Al8In2N8SbAs [#81] by TPSS (remark: doubtful: it includes the strain energy of another functional's geometry) → energy of mixing ΔE_mix (reference states: InAl4N4As and InAl4N4Sb, both in space group I-4) 5.688 meV/atom